Ta<sub>2</sub>NbN<sub>3</sub> (P-62c, hexagonal), neutral nitrogen self-interstitial (N<sub>i</sub>), 36-atom cell, from the pure elements by r²SCAN (remark: doubtful: it includes the strain energy of another functional's geometry) -> E<sub>form</sub> 1.03 eV
PtNi<sub>2</sub> (110) surface (I4/mmm, tetragonal), 5.6 Å film by GGA-PBEsol -> work function φ 5.32 eV
Pb<sub>2</sub>CdS<sub>2</sub>Se (P3m1, trigonal), indium-on-cadmium substitution (InCd), 1 in 4 by SevenNet-0 (machine-learned potential) -> substitution energy -0.03 eV
GaAlPAs (P3m1), (11-20) surface, 5.9 Å film by LDA -> E<sub>vac</sub> − E<sub>VBM</sub> 5.61 eV